According to RPBE//r²SCAN+rVV10, the reaction ScI2* + F* → Sc vacancy + ScFI2(g) at a top Sc atom (originally bonded to 6 F) on ScF3(100) at its sixfold site (1.62 nm² cell) (remark: not checked against measurements; includes a rearrangement of the surface; the vacancy's form may be peculiar to r2SCAN+rVV10) has an energy required for desorption of the etch product of 3.45 eV.
According to ωB97X-D3(BJ), gaseous WCl5(AsH3)⁻ (triplet, anion of: (arsine)pentachlorotungsten) has a Hirshfeld partial charge on tungsten of 0.27 e, a minimum Hirshfeld atomic charge q(Cl) of -0.32 e, a most positive stockholder (Hirshfeld) charge of any Cl atom of -0.28 e, a Hirshfeld charge on the arsine ligand of 0.16 e, a Hirshfeld spin density on W of 1.50 and a minimum Cl atomic spin population (Hirshfeld) of 0.08.
At the PBEsol ΔSCF on r²SCAN+rVV10 geometries level, a Cl atom (bonded to Mo; accepting an H bond from O) of intact adsorbed MoO2Cl2 on amorphous HfO$_2$ bearing 6.7 OH groups per square nanometer (adsorbed at an areal density of 0.84/nm²) (remark: its lab check passed, but had no case like this; one small patch, and a learned potential made the glass) shows a binding energy E$_b$ of the chlorine 2p3/2 level with respect to the vacuum level of the surface without adsorbates (calibrated to one measured line) of 203.17 eV.
At the r2SCAN level, a molecule of O$_2$ occupying an interstice in an amorphous oxide of Ga and Zn in the atomic ratio 1:1 (charge -2, as a peroxide ion, with O bonded to Ga at 1.95 Å, Zn at 2.24 Å, and O bonded to Ga at 1.98 Å, Zn at 2.13 Å) (remark: a learned potential made the glass) shows an O–O bond distance of 1.479 Å, a highest local vibrational mode frequency of the defect (harmonic, frozen host) of 874 1/cm and a mean Bader charge on those oxygen atoms of -0.71 e.
According to optB88-vdW//PBE0-D3(BJ), the gas-phase reaction CH3CH(OH)CH2NCH2 → CH3CHCHNCH2 + H2O (remark: not checked against measurements) has a ΔH_298K of reaction of 31.9 kJ/mol.
At the scalar-relativistic r²SCAN level, the isolated neutral Rh–Cs diatomic system (classical trajectories on the repulsive branch of the lowest potential curve found, Rh impinging on stationary Cs, laboratory impact energy) (remark: not checked against measurements) shows a nuclear stopping cross-section S$_n$(E) at E = 177 eV of 458 eV Å², a nuclear stopping cross-section S$_n$(E) at E = 532 eV of 920 eV Å², a nuclear stopping cross-section S$_n$(E) at E = 1774 eV of 1750 eV Å² and a nuclear stopping cross-section S$_n$(E) at E = 5323 eV of 2850 eV Å².
According to LC-ωPBE-D3(BJ)/SMD//B3LYP-D4, the wet-etch step in which NH$_3$ in water breaks the Si-F bond of SiF$_3$-F (plus 3 explicit H2O, etchant conc. 1 M, proceeding associatively on a path other than the lowest found) (remark: this method missed its lab check; rough, as a constrained structure stands in for a saddle) has a Gibbs free energy of activation ΔG‡ at 25 °C for the greatest climb from the reactants or any previously reached minimum of 76.3 kJ/mol.
According to BEEF-vdW on rescaled rev-vdW-DF2 geometries, Ga in place of one Al atom 4.9 Å below the Al/Sc-terminated Al3Sc(111) surface (remark: the same calculation in rev-vdW-DF2 missed its lab check on pure metals) has a ΔE$_{sub}$ (Ga from GaH$_3$(g) − 3/2 H$_2$(g), Al to Al(s)) of -1.40 eV.